We ran DFT (r2SCAN) on EuZnBi (P63/mmc) and found that its density of states within about 0.2 eV of the Fermi level is 0.537 states/eV per atom, its spin polarisation near the Fermi level is 34.92 % and its largest spin moment on one atom is 6.590 μB.
We ran vdW-DF-cx on Co2IrNi2Al5 (Amm2) and found that its density of states within about 0.2 eV of the Fermi level is 0.525 states/eV per atom.
When Mn4FeIr3 (I4/mmm) is calculated with DFT (r2SCAN), the density of states within about 0.2 eV of the Fermi level is 0.479 states/eV per atom, the spin polarisation near the Fermi level is 93.98 %, the largest spin moment on one atom is 3.650 μB and the orbital moment of the most magnetic element is 0.059 μB.
We ran hybrid DFT (HSE06) on CoAu7 (Fm-3m) (remark: not the ground state) and found that its density of states within about 0.2 eV of the Fermi level is 0.270 states/eV per atom, its spin polarisation near the Fermi level is 0.03 % and its largest spin moment on one atom is 2.112 μB.
When Hf3SnC4 (Pm) is calculated with TM, the density of states within about 0.2 eV of the Fermi level is 0.388 states/eV per atom.
We ran DFT-PBEsol on DyPtPb (F-43m) (remark: not the ground state) and found that its density of states within about 0.2 eV of the Fermi level is 3.562 states/eV per atom, its mean Fermi velocity is 0.910 10⁵ m/s, its spin polarisation near the Fermi level is -70.38 % and its largest spin moment on one atom is 4.775 μB.
When Sc5FeAg4 (P4/mmm) is calculated with hybrid DFT (HSE06), the density of states within about 0.2 eV of the Fermi level is 0.527 states/eV per atom.
We ran vdW-DF on NaNi2AlSe4 (I-42m) and found that its density of states within about 0.2 eV of the Fermi level is 0.544 states/eV per atom.
When Ru6PtNi2 (P-3m1) is calculated with r2SCAN+SOC, the density of states within about 0.2 eV of the Fermi level is 1.234 states/eV per atom.
We ran DFT (r2SCAN) on gadolinium dicarbide (C2/c) and found that its density of states within about 0.2 eV of the Fermi level is 0.281 states/eV per atom, its spin polarisation near the Fermi level is -8.87 %, its shear modulus (Hill average) is 46.44 GPa, its Young's modulus (Hill average) is 120.4 GPa, its largest spin moment on one atom is 6.950 μB and its Poisson's ratio (Hill average) is 0.296.
We ran WC on NaAuTe2 (C2/m) (remark: doubtful: it relaxed to a cell whose proportions differ from the given one's by over 8%) and found that its density of states within about 0.2 eV of the Fermi level is 0.228 states/eV per atom and its mean Fermi velocity is 7.410 10⁵ m/s.
When Cu2FeAlO4 (P-3m1) (+3% biaxial strain in the (10-10) plane, other dimensions held) is calculated with DFT-PBEsol, the density of states within about 0.2 eV of the Fermi level is 0.422 states/eV per atom, the spin polarisation near the Fermi level is -98.71 %, the largest spin moment on one atom is 1.014 μB and the mean in-plane stress, positive in tension is 13.61 GPa.
When Pt4Au3Sn (I4/mmm) (on the lattice of Pt4Cu3Sn) is calculated with SG4, the density of states within about 0.2 eV of the Fermi level is 0.329 states/eV per atom.
We ran r2SCAN+SOC on HfMn2As2 (I4/mmm) and found that its density of states within about 0.2 eV of the Fermi level is 0.750 states/eV per atom.
When CaInSn (P63/mmc) is calculated with HISS (remark: doubtful), the density of states within about 0.2 eV of the Fermi level is 0.259 states/eV per atom.
We ran LAK on W2CoAl3 (R-3m) (+3% (0001) biaxial strain) and found that its density of states within about 0.2 eV of the Fermi level is 0.285 states/eV per atom.